First-principles data

PBE0-D3(BJ)/SMD//B3LYP-D4 run on HF-aided reaction of Si(NHSiH3)3-NH2 (SiN cluster model) with liquid water to break the Si-N bond, associative attack at 1 molar etchant, with 3 more water molecules included explicitly (remark: this method missed its lab check; the change with temperature is unreliable; ωB97M-V's Si-N barriers are far below those from measured etch rates) finished: log10(k_Eyring/s⁻¹) per bond at 80 °C with 1 mol/L etchant = 1.2
r2SCAN-D4/SMD//B3LYP-D4 run on aqueous-phase silicon–nitrogen bond scission by two HF in silicon nitride modeled as the Si(NH2)3-NHSiH3 cluster, 1 M pre-complexed etchant, +3 explicit H2O, associative route (remark: this method missed its lab check; the change with temperature is unreliable; probably overstates the barrier, as another protonated group would leave first; ωB97M-V's Si-N barriers are far below those from measured etch rates) finished: log10 of the Eyring rate constant per bond (s⁻¹) at 80 °C and 1 M preassociated etchant = 6.0
LC-ωPBE-D3(BJ)/SMD//B3LYP-D4 run on aqueous cleavage of the Si-O bond of Si(OH)3-OH by NH2OH (by its O), associative attack at 1 molar etchant, with 3 more water molecules included explicitly (remark: this method missed its lab check; the change with temperature is unreliable) finished: log10(k_Eyring/s⁻¹) per bond at 80 °C with 1 mol/L etchant = 0.2
PBE0-D3(BJ)/SMD//B3LYP-D4 run on rupture of the Si–N linkage of the Si(OH)2-NH moiety in a ring-shaped silicon nitride model cluster, Si(OH)2NH(SiH2NH), by HF in water, with 3 extra water molecules treated explicitly, 1 mol L⁻¹ etchant, direct pathway involving no adduct (remark: this method missed its lab check; the change with temperature is unreliable; ωB97M-V's Si-N barriers are far below those from measured etch rates) finished: log10(k_Eyring/s⁻¹) per bond at 80 °C with 1 mol/L etchant = 4.3
PBE0-D3(BJ)/SMD//B3LYP-D4 run on the aqueous cleavage of the Si-O bond of Si(OH)2-O in the ring Si(OH)2O(SiH2O)4 (a cluster model of SiO2) by HF, 3 further explicit waters, etchant at 1 mol/L, associative path (remark: this method missed its lab check; the change with temperature is unreliable) finished: log10(k_Eyring/s⁻¹) per bond at 80 °C with 1 mol/L etchant = 3.8
ωB97M-V/C-PCM//B3LYP-D4 run on aqueous cleavage of the Si-O bond of Si(OH)3-OAl(OH)3⁻ (a cluster model of a silicate of Al) by OH⁻, associative attack at 1 molar etchant, with 3 more water molecules included explicitly (remark: this method missed its lab check; the change with temperature is unreliable; continuum solvation is poor at so high a charge; the metal has fewer neighbors than in many solids, so may react far more easily than its film; the metal may hold too few waters; forms with a further bridge, which can be much lower, were left out) finished: log10(k_Eyring/s⁻¹) per bond at 80 °C with 1 mol/L etchant = 0.2
LC-ωPBE-D3(BJ)/SMD//B3LYP-D4 run on reaction of the silicon oxynitride model cluster Si(NH2)(OH)2-OSiH3 with aqueous HF2⁻ to break the Si–O bond, associative attack at 1 molar etchant, with 3 more water molecules included explicitly (remark: this method missed its lab check; the change with temperature is unreliable; probably overstates the barrier, as another protonated group would leave first) finished: log10(k_Eyring/s⁻¹) per bond at 80 °C with 1 mol/L etchant = 2.8
ωB97M-V/C-PCM//B3LYP-D4 run on acidic In–O hydrolysis (cluster: In(OH)F(H2O)-OIn(OH)2(H2O), model for: In2O3, etchant: aq. H3O⁺), explicit solvation by 3 extra waters, 1 molar etchant, hydrolytic mechanism (remark: this method missed its lab check; the change with temperature is unreliable; the metal has fewer neighbors than in many solids, so may react far more easily than its film; the metal may hold too few waters; ωB97M-V's barriers on metals are below measured ones; forms with a further bridge, which can be much lower, were left out) finished: log10(k_Eyring/s⁻¹) per bond at 80 °C with 1 mol/L etchant = 2.1, log10(k_Eyring/s⁻¹) per bond at 160 °C with 1 mol/L etchant = 3.9